Relaxed structures from a DFT study of these cases, among others:
- the reaction HCl(g) → HCl(surface, split or whole) on initially bare α-Al2O3(0001), after adsorbing 0.7 HCl per nm²
- the reaction HCl(g) → HCl(surface, split or whole) on initially bare α-Al2O3(0001), after adsorbing 2.9 HCl per nm²
- the removal of one surface atom as AlCl3(g) on initially bare α-Al2O3(0001), after adsorbing 2.9 HCl per nm²
- the removal of one surface atom as H2O(g) on initially bare α-Al2O3(0001), after adsorbing 2.9 HCl per nm²
- the reaction HCl(g) → HCl(surface, split or whole) on initially bare α-Al2O3(0001), after adsorbing 5.1 HCl per nm²
- the removal of one surface atom as AlCl3(g) on initially bare α-Al2O3(0001), after adsorbing 5.1 HCl per nm²
- the removal of one surface atom as H2O(g) on initially bare α-Al2O3(0001), after adsorbing 5.1 HCl per nm²
- the reaction HCl(g) → HCl(surface, split or whole) on initially bare α-Al2O3(0001), after adsorbing 7.3 HCl per nm²

They can include metastable forms and reference structures, such as a clean host or a free molecule. Learned potentials proposed many of the starting structures, and made any amorphous part.

The surface at one coverage (Al56ClHO84), relaxed in r2SCAN+rVV10 with the first 35 atoms held:
142
Lattice="12.5758 0 0 -6.2879 10.891 0 0 0 26" pbc="T T F"
Al 0.001 0 2
Al 8.085 1.556 2
Al 3.594 3.112 2
Al -0.897 4.668 2
Al 7.187 6.224 2
Al 2.696 7.78 2
Al -1.796 9.335 2
O 11.002 0.59 2.137
O 1.299 1.069 2.137
O 3.871 1.453 2.137
O 6.511 2.146 2.137
O 9.383 2.625 2.137
O -0.621 3.009 2.137
O 2.019 3.702 2.137
O 4.892 4.181 2.137
O 7.464 4.565 2.137
O -2.472 5.258 2.137
O 0.401 5.737 2.137
O 2.972 6.121 2.137
O 5.612 6.814 2.137
O -4.091 7.293 2.137
O -1.519 7.677 2.137
O 1.121 8.369 2.137
O 3.994 8.848 2.137
O 6.565 9.233 2.137
O -3.37 9.925 2.137
O -0.498 10.404 2.137
O 2.074 10.789 2.137
Al 5.391 1.038 3.002
Al 0.899 2.594 3.002
Al 8.984 4.149 3.002
Al 4.492 5.705 3.002
Al 0.001 7.261 3.002
Al -4.491 8.817 3.002
Al 3.594 10.373 3.002
Al 2.696 0.518 3.283
Al 10.781 2.071 3.28
Al 6.286 3.631 3.284
Al 1.8 5.187 3.283
Al -2.694 6.746 3.284
Al 5.389 8.3 3.285
Al 0.899 9.851 3.284
O 4.277 0.062 4.282
O 6.789 0.556 4.279
O 9.59 0.94 4.281
O -0.211 1.623 4.275
O 2.304 2.118 4.28
O 5.105 2.488 4.28
O 7.874 3.172 4.285
O 10.385 3.676 4.288
O 0.617 4.048 4.276
O 3.384 4.726 4.279
O 5.904 5.224 4.29
O 8.693 5.598 4.287
O -1.121 6.282 4.288
O 1.398 6.782 4.28
O 4.206 7.149 4.274
O 6.97 7.845 4.278
O -3.091 8.341 4.28
O -0.293 8.71 4.281
O 2.475 9.402 4.282
O 4.993 9.899 4.277
O -4.779 10.272 4.279
Al -0.001 0.004 5.172
Al 8.077 1.542 5.162
Al 3.601 3.112 5.178
Al -0.883 4.67 5.175
Al 7.186 6.239 5.182
Al 2.698 7.777 5.173
Al -1.8 9.335 5.179
Al 5.383 1.03 5.59
Al 0.919 2.592 5.576
Al 8.982 4.148 5.551
Al 4.491 5.704 5.59
Al -0.001 7.267 5.592
Al -4.498 8.826 5.589
Al 3.591 10.359 5.615
O 3.806 8.723 6.441
O 8.38 0.132 6.493
O 11.173 0.499 6.451
O 1.106 0.982 6.478
O 3.875 1.661 6.478
O 6.683 2.032 6.467
O 9.208 2.53 6.499
O -0.599 3.229 6.451
O 2.195 3.592 6.477
O 4.711 4.081 6.479
O 7.508 4.747 6.519
O -2.331 5.125 6.517
O 0.202 5.639 6.478
O 2.978 6.319 6.475
O 5.791 6.695 6.478
O 8.291 7.204 6.47
O -1.518 7.884 6.481
O 1.291 8.259 6.473
O 6.563 9.45 6.467
O -3.2 9.819 6.476
O -0.68 10.308 6.484
Al 10.832 2.084 7.366
Al 2.679 0.517 7.475
Al 6.276 3.622 7.491
Al 1.798 5.19 7.476
Al -2.706 6.769 7.49
Al 5.362 8.321 7.475
Al 0.92 9.846 7.499
Al 8.046 1.533 7.729
Al 2.695 7.797 7.75
Al 3.588 3.109 7.759
Al -0.899 4.668 7.774
Al 7.168 6.252 7.771
Al -1.794 9.344 7.759
Al 6.245 10.878 7.762
Al 8.965 4.181 8.474
O 6.956 0.448 8.633
O -0.429 1.535 8.602
O 2.466 2.002 8.625
O 5.109 2.687 8.628
O 7.703 3.053 8.611
O 10.53 3.51 8.587
O 0.615 4.239 8.624
O 3.192 4.634 8.625
O 6.059 5.116 8.622
O 8.696 5.842 8.618
O -1.3 6.193 8.629
O 1.57 6.673 8.614
O 4.207 7.363 8.625
O 6.771 7.773 8.624
O -2.928 8.249 8.626
O -0.279 8.918 8.63
O 2.321 9.324 8.59
O 5.105 9.793 8.575
O -4.794 10.485 8.622
O -2.208 10.862 8.628
O 9.605 1.071 8.71
Al 5.38 1.03 8.809
Al 0.89 2.58 8.783
Al 4.484 5.707 8.794
Al 0 7.262 8.801
Al -4.504 8.832 8.808
Al 3.606 10.209 9.313
H 9.763 1.656 9.467
Cl 3.614 10.457 11.419

The surface at one coverage (Al56Cl4H4O84), relaxed in r2SCAN+rVV10 with the first 35 atoms held:
148
Lattice="12.5758 0 0 -6.2879 10.891 0 0 0 26" pbc="T T F"
Al 0.001 0 2
Al 8.085 1.556 2
Al 3.594 3.112 2
Al -0.897 4.668 2
Al 7.187 6.224 2
Al 2.696 7.78 2
Al -1.796 9.335 2
O 11.002 0.59 2.137
O 1.299 1.069 2.137
O 3.871 1.453 2.137
O 6.511 2.146 2.137
O 9.383 2.625 2.137
O -0.621 3.009 2.137
O 2.019 3.702 2.137
O 4.892 4.181 2.137
O 7.464 4.565 2.137
O -2.472 5.258 2.137
O 0.401 5.737 2.137
O 2.972 6.121 2.137
O 5.612 6.814 2.137
O -4.091 7.293 2.137
O -1.519 7.677 2.137
O 1.121 8.369 2.137
O 3.994 8.848 2.137
O 6.565 9.233 2.137
O -3.37 9.925 2.137
O -0.498 10.404 2.137
O 2.074 10.789 2.137
Al 5.391 1.038 3.002
Al 0.899 2.594 3.002
Al 8.984 4.149 3.002
Al 4.492 5.705 3.002
Al 0.001 7.261 3.002
Al -4.491 8.817 3.002
Al 3.594 10.373 3.002
Al 2.7 0.528 3.279
Al 10.776 2.08 3.285
Al 6.286 3.624 3.284
Al 1.799 5.188 3.285
Al -2.689 6.734 3.28
Al 5.379 8.299 3.281
Al 0.907 9.855 3.284
O 4.258 0.045 4.292
O 6.781 0.55 4.271
O 9.609 0.927 4.276
O -0.223 1.633 4.275
O 2.292 2.114 4.274
O 5.091 2.477 4.273
O 7.872 3.187 4.28
O 10.383 3.689 4.279
O 0.609 4.053 4.279
O 3.378 4.725 4.279
O 5.89 5.215 4.273
O 8.689 5.62 4.299
O -1.113 6.295 4.276
O 1.403 6.788 4.273
O 4.217 7.152 4.278
O 6.977 7.836 4.293
O -3.091 8.35 4.291
O -0.275 8.715 4.272
O 2.495 9.393 4.276
O 5.02 9.892 4.294
O -4.79 10.264 4.292
Al -0.017 0.043 5.165
Al 8.091 1.546 5.164
Al 3.587 3.101 5.179
Al -0.898 4.682 5.18
Al 7.159 6.191 5.155
Al 2.706 7.777 5.179
Al -1.756 9.329 5.162
Al -4.495 8.818 5.488
Al 5.389 1.034 5.614
Al 0.889 2.633 5.592
Al 8.992 4.136 5.625
Al 4.459 5.683 5.614
Al 0.042 7.263 5.591
Al 3.585 10.371 5.632
O 8.349 0.114 6.437
O 1.095 0.984 6.444
O 6.707 2.039 6.412
O 9.209 2.508 6.444
O 2.961 6.348 6.445
O -1.495 7.902 6.44
O 11.214 0.437 6.506
O 3.86 1.648 6.465
O -0.626 3.23 6.473
O 2.203 3.594 6.47
O 4.733 4.063 6.456
O 7.471 4.815 6.517
O -2.305 5.181 6.471
O 0.214 5.648 6.48
O 5.8 6.656 6.47
O 8.314 7.258 6.546
O 1.306 8.28 6.474
O 3.848 8.741 6.463
O -0.739 10.301 6.498
O 6.639 9.381 6.575
O -3.273 9.792 6.558
Al 2.651 0.601 7.412
Al 6.295 3.542 7.388
Al -2.612 6.762 7.403
Al 5.346 8.205 7.439
Al 10.748 2.084 7.506
Al 1.827 5.203 7.479
Al 0.929 9.891 7.507
Al 8.093 1.56 7.743
Al 7.136 6.216 7.745
Al -0.001 0.06 7.77
Al 3.637 3.143 7.784
Al -0.912 4.66 7.77
Al 2.708 7.818 7.77
Al -1.748 9.317 7.761
Al -4.498 8.836 8.091
O 6.929 0.486 8.575
O 9.602 1.119 8.594
O -0.379 1.561 8.637
O 2.477 2.02 8.617
O 5.16 2.67 8.569
O 7.697 3.14 8.556
O -2.056 3.576 8.592
O 0.622 4.274 8.628
O 3.226 4.676 8.577
O -1.3 6.215 8.618
O 1.593 6.69 8.635
O 4.226 7.336 8.589
O 6.794 7.764 8.583
O -2.939 8.218 8.566
O -0.263 8.909 8.639
O 2.337 9.358 8.581
O -4.745 10.486 8.582
O 4.135 0.007 8.719
O 8.681 5.754 8.726
O 5.126 9.812 8.737
O 5.988 5.147 8.755
Al 0.914 2.631 8.872
Al 0.023 7.256 8.868
Al 5.525 1.151 9.326
Al 9.016 3.97 9.314
Al 4.304 5.781 9.349
Al 3.437 10.452 9.343
H 6.372 4.709 9.534
H 8.812 6.338 9.493
H 5.551 9.419 9.519
H -2.71 10.72 9.497
Cl 5.289 1.029 11.409
Cl 8.822 4.248 11.39
Cl 4.491 5.685 11.435
Cl 3.671 10.349 11.428

The surface at one coverage (Al56Cl7H7O84), relaxed in r2SCAN+rVV10 with the first 35 atoms held:
154
Lattice="12.5758 0 0 -6.2879 10.891 0 0 0 26" pbc="T T F"
Al 0.001 0 2
Al 8.085 1.556 2
Al 3.594 3.112 2
Al -0.897 4.668 2
Al 7.187 6.224 2
Al 2.696 7.78 2
Al -1.796 9.335 2
O 11.002 0.59 2.137
O 1.299 1.069 2.137
O 3.871 1.453 2.137
O 6.511 2.146 2.137
O 9.383 2.625 2.137
O -0.621 3.009 2.137
O 2.019 3.702 2.137
O 4.892 4.181 2.137
O 7.464 4.565 2.137
O -2.472 5.258 2.137
O 0.401 5.737 2.137
O 2.972 6.121 2.137
O 5.612 6.814 2.137
O -4.091 7.293 2.137
O -1.519 7.677 2.137
O 1.121 8.369 2.137
O 3.994 8.848 2.137
O 6.565 9.233 2.137
O -3.37 9.925 2.137
O -0.498 10.404 2.137
O 2.074 10.789 2.137
Al 5.391 1.038 3.002
Al 0.899 2.594 3.002
Al 8.984 4.149 3.002
Al 4.492 5.705 3.002
Al 0.001 7.261 3.002
Al -4.491 8.817 3.002
Al 3.594 10.373 3.002
Al 2.697 0.519 3.28
Al 10.78 2.078 3.281
Al 6.288 3.634 3.279
Al 1.796 5.186 3.28
Al -2.694 6.741 3.282
Al 5.392 8.296 3.283
Al 0.898 9.853 3.283
O 4.277 0.058 4.283
O 6.788 0.564 4.281
O 9.595 0.931 4.289
O -0.209 1.617 4.279
O 2.295 2.107 4.275
O 5.114 2.486 4.274
O 7.864 3.174 4.275
O 10.38 3.663 4.273
O 0.61 4.041 4.273
O 3.375 4.742 4.274
O 5.891 5.235 4.272
O 8.693 5.602 4.273
O -1.11 6.289 4.279
O 1.403 6.781 4.276
O 4.202 7.156 4.278
O 6.971 7.853 4.283
O -3.091 8.347 4.277
O -0.28 8.71 4.287
O 2.479 9.401 4.29
O 4.993 9.896 4.289
O -4.77 10.274 4.286
Al 0.006 0.006 5.146
Al 8.079 1.56 5.15
Al 3.595 3.115 5.145
Al 2.693 7.772 5.143
Al -0.895 4.655 5.165
Al 7.182 6.227 5.169
Al -1.792 9.334 5.159
Al 5.4 1.045 5.609
Al 0.898 2.589 5.61
Al 8.975 4.162 5.595
Al 4.493 5.712 5.609
Al -0.02 7.247 5.609
Al -4.476 8.813 5.605
Al 3.592 10.38 5.621
O 3.875 1.677 6.423
O 2.216 3.587 6.422
O 4.7 4.071 6.422
O -2.264 5.142 6.414
O 8.329 0.107 6.469
O 11.196 0.523 6.463
O 1.101 0.956 6.521
O 6.711 2.031 6.517
O 9.164 2.536 6.466
O -0.613 3.21 6.465
O 7.455 4.766 6.452
O 0.243 5.633 6.459
O 2.977 6.356 6.513
O 5.789 6.721 6.457
O 8.312 7.187 6.455
O -1.559 7.911 6.46
O 1.305 8.224 6.475
O 3.829 8.722 6.462
O 6.595 9.476 6.473
O -3.209 9.813 6.518
O -0.668 10.307 6.463
Al 2.748 0.575 7.385
Al 10.727 2.148 7.402
Al 6.235 3.66 7.387
Al 1.816 5.121 7.375
Al -2.689 6.671 7.357
Al 5.452 8.32 7.381
Al 0.89 9.789 7.403
Al 8.13 1.546 7.715
Al 3.601 3.117 7.734
Al 2.701 7.831 7.705
Al -1.785 9.385 7.738
Al 6.235 10.885 7.704
Al -0.868 4.697 7.771
Al 7.199 6.203 7.765
O -1.281 6.283 8.543
O 4.073 0.01 8.575
O 9.644 1.109 8.558
O 2.438 2.003 8.565
O 5.14 2.675 8.566
O -2.026 3.585 8.569
O 0.669 4.271 8.577
O 3.211 4.674 8.561
O 6.053 5.09 8.566
O 8.751 5.796 8.556
O 6.775 7.761 8.563
O -0.281 8.908 8.572
O 2.313 9.356 8.557
O 5.121 9.777 8.556
O 6.907 0.504 8.737
O -0.33 1.568 8.728
O 7.766 3.115 8.716
O 1.554 6.726 8.738
O 4.205 7.292 8.722
O -2.989 8.274 8.758
O -4.813 10.43 8.765
Al 3.595 10.379 9.195
Al 5.19 1.106 9.309
Al 1.049 2.753 9.301
Al 9.141 4.278 9.314
Al 4.55 5.506 9.297
Al -0.102 7.331 9.286
Al -4.659 8.714 9.397
H 1.661 0.126 9.519
H 7.275 0.101 9.544
H 11.703 1.459 9.53
H 7.237 2.984 9.522
H 1.956 6.305 9.518
H -2.574 7.826 9.516
H 4.366 7.814 9.529
Cl 3.606 10.354 11.3
Cl 5.474 1.101 11.382
Cl 0.916 2.436 11.367
Cl 8.919 4.18 11.391
Cl 4.373 5.788 11.365
Cl -0.137 7.28 11.374
Cl -4.538 8.784 11.467

The surface at one coverage (Al56Cl10H10O84), relaxed in r2SCAN+rVV10 with the first 35 atoms held:
160
Lattice="12.5758 0 0 -6.2879 10.891 0 0 0 26" pbc="T T F"
Al 0.001 0 2
Al 8.085 1.556 2
Al 3.594 3.112 2
Al -0.897 4.668 2
Al 7.187 6.224 2
Al 2.696 7.78 2
Al -1.796 9.335 2
O 11.002 0.59 2.137
O 1.299 1.069 2.137
O 3.871 1.453 2.137
O 6.511 2.146 2.137
O 9.383 2.625 2.137
O -0.621 3.009 2.137
O 2.019 3.702 2.137
O 4.892 4.181 2.137
O 7.464 4.565 2.137
O -2.472 5.258 2.137
O 0.401 5.737 2.137
O 2.972 6.121 2.137
O 5.612 6.814 2.137
O -4.091 7.293 2.137
O -1.519 7.677 2.137
O 1.121 8.369 2.137
O 3.994 8.848 2.137
O 6.565 9.233 2.137
O -3.37 9.925 2.137
O -0.498 10.404 2.137
O 2.074 10.789 2.137
Al 5.391 1.038 3.002
Al 0.899 2.594 3.002
Al 8.984 4.149 3.002
Al 4.492 5.705 3.002
Al 0.001 7.261 3.002
Al -4.491 8.817 3.002
Al 3.594 10.373 3.002
Al 2.697 0.52 3.288
Al 10.782 2.075 3.278
Al 6.286 3.632 3.279
Al 1.797 5.188 3.281
Al -2.693 6.742 3.28
Al 5.39 8.296 3.281
Al 0.901 9.853 3.284
O 4.275 0.066 4.292
O 6.781 0.565 4.289
O 9.606 0.939 4.283
O -0.212 1.614 4.281
O 2.296 2.11 4.288
O 5.106 2.489 4.29
O 7.868 3.175 4.272
O 10.381 3.662 4.27
O 0.615 4.037 4.275
O 3.38 4.73 4.27
O 5.892 5.218 4.273
O 8.695 5.599 4.274
O -1.117 6.295 4.278
O 1.399 6.786 4.272
O 4.206 7.157 4.272
O 6.979 7.848 4.279
O -3.086 8.342 4.285
O -0.291 8.713 4.284
O 2.481 9.402 4.274
O 4.995 9.903 4.278
O -4.768 10.268 4.295
Al 8.084 1.562 5.146
Al 0.004 0.003 5.15
Al 3.589 3.114 5.157
Al -0.898 4.658 5.152
Al 7.187 6.22 5.157
Al 2.695 7.781 5.165
Al -1.798 9.34 5.15
Al 5.39 1.05 5.636
Al 0.908 2.595 5.62
Al 8.98 4.151 5.589
Al 4.485 5.704 5.593
Al 0 7.255 5.603
Al -4.488 8.814 5.619
Al 3.607 10.375 5.603
O 8.36 0.131 6.417
O -2.27 5.124 6.417
O 0.211 5.611 6.42
O 2.972 6.33 6.447
O 5.822 6.689 6.411
O 3.817 8.748 6.448
O 11.199 0.479 6.514
O 1.101 0.968 6.505
O 3.869 1.66 6.479
O 6.7 2.077 6.505
O 9.165 2.535 6.471
O -0.619 3.188 6.465
O 2.228 3.613 6.461
O 4.68 4.083 6.477
O 7.477 4.768 6.466
O 8.336 7.186 6.465
O -1.517 7.902 6.514
O 1.294 8.266 6.45
O 6.533 9.446 6.457
O -3.185 9.801 6.513
O -0.671 10.28 6.486
Al 5.384 8.215 7.345
Al 0.965 9.864 7.347
Al 10.722 2.101 7.399
Al 6.251 3.709 7.393
Al 1.765 5.216 7.365
Al -2.661 6.647 7.363
Al 2.679 0.534 7.511
Al 8.093 1.545 7.717
Al 3.599 3.057 7.726
Al -0.848 4.638 7.746
Al -1.791 9.353 7.705
Al -6.257 10.866 7.703
Al 7.224 6.241 7.759
Al 2.703 7.776 7.772
O 4.258 7.364 8.547
O 6.787 7.809 8.544
O 6.957 0.416 8.581
H 6.053 0.775 8.628
O 9.617 1.104 8.559
O 2.452 2.03 8.615
O 5.17 2.692 8.58
O -2.009 3.547 8.57
O 0.701 4.215 8.564
O 6.071 5.138 8.58
O 8.76 5.801 8.572
O -1.267 6.212 8.551
O 1.567 6.645 8.564
O 2.274 9.335 8.555
O -4.788 10.427 8.618
O -2.16 10.866 8.589
O -0.362 1.533 8.733
O 3.293 4.68 8.702
O -0.292 8.837 8.727
O 5.088 9.839 8.714
O 7.789 3.109 8.771
O -2.94 8.256 8.767
Al 9.149 4.258 9.23
Al 0.993 2.664 9.304
Al 4.653 5.851 9.29
Al 0.062 7.061 9.292
Al -4.608 8.835 9.278
Al 3.393 10.421 9.292
H 4.002 0.085 9.546
H 11.668 1.38 9.525
H 5.21 2.911 9.52
H 2.746 4.608 9.502
H -2.53 7.789 9.516
H -0.13 9.421 9.488
H 5.43 9.387 9.504
H 7.318 2.846 9.606
Cl 0.851 2.657 11.394
Cl 9.414 4.412 11.405
Cl 4.403 5.703 11.364
Cl -0.176 7.256 11.369
Cl -4.679 8.676 11.392
Cl 3.713 10.456 11.362
Cl 6.563 2.418 11.451
Cl -1.973 10.817 11.72
H -3.013 10.034 11.813
Al 7.87 3.437 12.866
Cl 7 5.066 13.816
Cl 9.006 2.086 13.963

The surface at one coverage (Al56Cl14H14O84), relaxed in r2SCAN+rVV10 with the first 35 atoms held:
168
Lattice="12.5758 0 0 -6.2879 10.891 0 0 0 26" pbc="T T F"
Al 0.001 0 2
Al 8.085 1.556 2
Al 3.594 3.112 2
Al -0.897 4.668 2
Al 7.187 6.224 2
Al 2.696 7.78 2
Al -1.796 9.335 2
O 11.002 0.59 2.137
O 1.299 1.069 2.137
O 3.871 1.453 2.137
O 6.511 2.146 2.137
O 9.383 2.625 2.137
O -0.621 3.009 2.137
O 2.019 3.702 2.137
O 4.892 4.181 2.137
O 7.464 4.565 2.137
O -2.472 5.258 2.137
O 0.401 5.737 2.137
O 2.972 6.121 2.137
O 5.612 6.814 2.137
O -4.091 7.293 2.137
O -1.519 7.677 2.137
O 1.121 8.369 2.137
O 3.994 8.848 2.137
O 6.565 9.233 2.137
O -3.37 9.925 2.137
O -0.498 10.404 2.137
O 2.074 10.789 2.137
Al 5.391 1.038 3.002
Al 0.899 2.594 3.002
Al 8.984 4.149 3.002
Al 4.492 5.705 3.002
Al 0.001 7.261 3.002
Al -4.491 8.817 3.002
Al 3.594 10.373 3.002
Al 2.696 0.523 3.28
Al 10.782 2.077 3.282
Al 6.288 3.632 3.283
Al 1.796 5.183 3.287
Al -2.695 6.739 3.28
Al 5.393 8.297 3.277
Al 0.898 9.856 3.276
O 4.278 0.068 4.263
O 6.793 0.558 4.272
O 9.597 0.932 4.278
O -0.222 1.628 4.282
O 2.296 2.121 4.273
O 5.106 2.49 4.275
O 7.871 3.18 4.278
O 10.383 3.674 4.283
O 0.608 4.044 4.29
O 3.374 4.742 4.286
O 5.887 5.232 4.275
O 8.706 5.603 4.283
O -1.114 6.284 4.288
O 1.397 6.779 4.293
O 4.208 7.164 4.29
O 6.974 7.841 4.277
O -3.089 8.33 4.27
O -0.279 8.706 4.28
O 2.481 9.392 4.288
O 4.993 9.89 4.281
O -4.775 10.266 4.269
Al -1.802 9.337 5.133
Al 0.016 0.014 5.157
Al 8.078 1.569 5.152
Al 3.588 3.113 5.163
Al -0.903 4.66 5.167
Al 7.189 6.216 5.154
Al 2.699 7.761 5.16
Al 5.373 1.059 5.6
Al 0.902 2.603 5.633
Al 8.983 4.159 5.621
Al 4.49 5.687 5.626
Al -0.014 7.24 5.612
Al -4.474 8.815 5.593
Al 3.605 10.385 5.582
O 8.37 0.112 6.437
O 3.858 1.674 6.449
O 7.446 4.79 6.44
O 6.567 9.446 6.438
O -3.17 9.821 6.416
O -0.691 10.286 6.416
O 11.207 0.444 6.454
O 1.109 0.964 6.452
O 6.711 2.012 6.465
O 9.226 2.518 6.458
O -0.638 3.232 6.506
O 2.208 3.604 6.473
O 4.711 4.058 6.458
O -2.282 5.14 6.507
O 0.224 5.627 6.479
O 2.988 6.371 6.503
O 5.79 6.724 6.463
O 8.284 7.198 6.479
O -1.507 7.888 6.475
O 1.315 8.266 6.482
O 3.78 8.769 6.506
Al 0.887 9.88 7.195
Al 5.401 8.328 7.255
Al 2.685 0.514 7.404
Al 10.791 2.006 7.368
Al 6.308 3.616 7.433
Al 1.813 5.189 7.429
Al -2.722 6.747 7.481
Al 8.125 1.579 7.749
Al 3.613 3.105 7.735
Al -0.885 4.712 7.74
Al 7.2 6.23 7.734
Al -1.82 9.302 7.694
Al 2.677 7.856 7.779
Al -6.267 10.876 7.768
H 5.99 0.809 8.542
O 9.662 1.083 8.535
O 6.047 5.127 8.541
O -4.73 10.441 8.541
O -2.144 10.871 8.494
O 6.874 0.368 8.562
O -0.431 1.536 8.595
O 2.442 2.003 8.584
O 5.151 2.633 8.563
O 7.708 3.09 8.567
O 0.621 4.239 8.603
O 3.242 4.682 8.568
O 8.701 5.784 8.606
O -1.267 6.258 8.592
O 1.575 6.706 8.601
O 6.768 7.812 8.646
O -2.927 8.238 8.592
O -0.203 8.917 8.616
H 0.35 2.109 8.678
H 4.315 6.418 8.697
O 4.264 7.403 8.689
H -0.084 7.941 8.651
O 5.136 9.71 8.678
O -2.067 3.62 8.778
O 2.248 9.401 8.779
Al -4.413 8.863 9.161
Al 8.812 4.197 9.297
Al 3.602 10.472 9.391
H 2.56 1.755 9.504
H 5.292 2.788 9.512
H -1.599 3.215 9.535
H 3.013 4.599 9.505
H 5.934 5.112 9.505
H -1.513 6.338 9.527
H 1.656 6.546 9.548
H -2.169 10.872 9.465
H 0.737 4.356 9.552
Al 0.724 9.927 9.95
Al 5.519 8.141 9.98
Cl 8.325 0.442 11.093
Cl 5.498 6.365 11.236
Cl -4.993 8.946 11.229
Cl -1.074 10.304 11.183
Cl 4.341 9.456 11.336
Cl 8.664 4.092 11.414
Cl 1.259 8.019 11.433
Cl 2.398 4.762 11.504
H 6.72 3.306 11.613
Cl -2.051 6.871 11.631
Cl 5.476 2.902 11.716
Cl -0.6 3.06 11.651
Al 0.943 3.919 12.839
Al -0.454 7.609 12.788
Cl 0.239 5.752 13.95
Cl 1.744 2.66 14.287
Cl -0.695 8.936 14.363

The surface at one coverage (Al56Cl21H21O84), relaxed in r2SCAN+rVV10 with the first 35 atoms held:
182
Lattice="12.5758 0 0 -6.2879 10.891 0 0 0 26" pbc="T T F"
Al 0.001 0 2
Al 8.085 1.556 2
Al 3.594 3.112 2
Al -0.897 4.668 2
Al 7.187 6.224 2
Al 2.696 7.78 2
Al -1.796 9.335 2
O 11.002 0.59 2.137
O 1.299 1.069 2.137
O 3.871 1.453 2.137
O 6.511 2.146 2.137
O 9.383 2.625 2.137
O -0.621 3.009 2.137
O 2.019 3.702 2.137
O 4.892 4.181 2.137
O 7.464 4.565 2.137
O -2.472 5.258 2.137
O 0.401 5.737 2.137
O 2.972 6.121 2.137
O 5.612 6.814 2.137
O -4.091 7.293 2.137
O -1.519 7.677 2.137
O 1.121 8.369 2.137
O 3.994 8.848 2.137
O 6.565 9.233 2.137
O -3.37 9.925 2.137
O -0.498 10.404 2.137
O 2.074 10.789 2.137
Al 5.391 1.038 3.002
Al 0.899 2.594 3.002
Al 8.984 4.149 3.002
Al 4.492 5.705 3.002
Al 0.001 7.261 3.002
Al -4.491 8.817 3.002
Al 3.594 10.373 3.002
Al 2.695 0.522 3.098
Al 10.772 2.072 3.279
Al 6.296 3.635 3.294
Al 1.8 5.199 3.278
Al -2.687 6.74 3.302
Al 5.377 8.293 3.288
Al 0.909 9.845 3.308
O 9.574 0.941 4.249
O 10.392 3.672 4.238
O 3.382 4.729 4.227
O 6.778 0.553 4.26
O -0.185 1.608 4.264
O 5.077 2.479 4.269
O 7.84 3.195 4.308
O 0.627 4.053 4.263
O 5.933 5.254 4.279
O 8.661 5.602 4.307
O -1.079 6.239 4.271
O 1.399 6.757 4.31
O 4.199 7.189 4.279
O 6.992 7.886 4.256
O -3.076 8.348 4.26
O -0.293 8.711 4.28
O 2.508 9.359 4.309
O 4.993 9.882 4.298
O -4.706 10.413 4.335
O 4.157 0.092 4.377
O 2.366 2.01 4.371
Al 3.636 3.224 5.266
Al -0.956 4.641 5.252
Al 7.183 6.293 5.26
Al 2.674 7.73 5.282
Al 6.193 10.882 5.312
Al 8.097 1.572 5.353
Al -1.759 9.213 5.431
Al 8.996 4.145 5.544
Al 2.721 0.44 5.621
Al 5.497 0.982 5.565
Al 0.883 2.712 5.559
Al 4.553 5.762 5.572
Al 0.034 7.274 5.576
Al -4.453 8.743 5.598
Al 3.578 10.426 5.559
O 8.41 0.06 6.412
O 11.119 0.519 6.394
O 1.172 1.047 6.397
O 3.902 1.595 6.422
O 6.626 2.003 6.444
O 9.196 2.601 6.378
O -0.568 3.22 6.396
O 2.193 3.602 6.379
O 4.73 4.155 6.371
O -2.326 5.131 6.392
O 3.081 6.331 6.411
O 5.799 6.737 6.389
O -1.468 7.714 6.407
O 6.663 9.454 6.377
O -3.243 9.794 6.404
O -0.643 10.315 6.422
O 8.323 7.197 6.45
O 1.299 8.246 6.456
O 0.336 5.672 6.59
O 7.465 4.679 6.665
O 3.938 8.833 6.651
Al 10.756 2.137 6.942
Al 0.919 9.851 7.041
Al 6.127 3.503 7.133
Al 2.054 5.159 7.137
Al 5.66 8.29 7.147
Al -2.723 6.679 7.165
H 1.12 1.026 7.377
H 3.746 1.77 7.37
H 7.769 5.218 7.435
H -0.238 5.579 7.384
H 3.362 8.721 7.432
H -4.001 9.673 8.231
H 9.272 4.681 8.52
O 10.686 2.364 8.694
O 9.021 5.608 8.656
O 5.569 2.973 8.785
O 1.183 10.134 8.832
H 7.495 0.228 8.88
H 5.671 2.005 8.88
O 2.062 5.199 8.924
O 6.108 8.239 8.878
Cl 2.063 2.073 9.026
H -1.332 3.114 9.008
Cl 4.932 5.605 9.073
Cl -2.122 7.888 9.11
O -4.328 9.909 9.113
H 5.873 7.364 9.248
H 1.163 4.983 9.256
Cl 4.75 0.1 9.44
Cl 11.87 0.102 9.369
Cl -0.829 4.937 9.387
Cl 8.07 2.077 9.567
Cl 3.007 7.984 9.674
Al 10.058 1.307 10.056
Al 2.638 0.324 10.194
H -0.403 8.443 10.23
Al 6.907 9.284 10.233
Al -2.866 6.087 10.337
Al 5.293 3.659 10.464
Al 3.037 5.607 10.505
Al 1.625 9.659 10.562
O 0.371 8.306 10.809
O 3.169 10.679 10.879
O 3.581 3.897 10.985
Cl 7.94 7.351 11.096
H 7.927 4.712 11.306
O 8.951 4.685 11.269
O -4.829 10.492 11.337
O 10.562 2.389 11.412
O 1.439 5.859 11.437
O 5.658 2.18 11.456
O 6.328 4.63 11.49
O 5.603 8.962 11.592
O 0.617 10.741 11.628
O -1.606 6.436 11.669
O 3.382 1.098 11.766
H 1.196 4.952 11.767
O 4.104 6.28 11.896
Al 0.113 6.961 11.947
Al 5.204 0.512 12.043
H 11.238 1.974 11.99
H 6.427 2.467 11.991
Cl 0.849 3.108 12.054
Al 4.224 9.964 12.123
H 7.488 0.401 12.178
Al 2.984 2.771 12.3
Al 9.586 3.507 12.44
H 3.722 7.049 12.358
H 6.144 8.777 12.399
Cl -2.153 9.366 12.367
H -1.944 6.217 12.56
Al 5.4 5.369 12.74
Al -4.033 10.606 12.915
Cl 2.738 8.74 13.087
Cl 8.053 2.381 13.369
Cl 11.28 0.465 13.531
Cl 4.082 3.885 13.9
Cl -1.827 4.389 13.952
Cl 0.137 7.204 14.027
Cl -4.982 9.103 14.103
Cl 5.47 0.728 14.172
Cl 2.142 1.378 14.323
Cl 6.334 6.247 14.37
